When TiRhCoSn in F-43m is calculated with HISS (remark: not the ground state), the maximum spin magnetic moment on a single atom is 1.840 μB.

We ran r2SCAN on substitutional carbon on the nickel site in rhombohedral Ba3NiO4 in R-3c (substituted fraction x = 1/4) and found that its unit cell dimension a is 7.795 Å, its c is 16.68 Å, its ⟨d⟩ from the doped site to its 3 NNs is 1.294 Å and its relative change in volume per atom is -0.783 %.

When a neutral silver antisite on the yttrium site in tetragonal YScAgCu in P4mm (32-atom supercell, referenced to the pure elements) is calculated with SG4 (remark: doubtful: it includes the strain energy of another functional's geometry), the formation enthalpy is 0.78 eV.

We ran r2SCAN on a neutral missing tin atom in rhombohedral Au2SnSb2 in R-3m (35-atom host supercell) and found that its average outward displacement of the defect's nearest neighbors is -0.679 Å and its maximum displacement of a host atom from its unrelaxed position is 0.680 Å.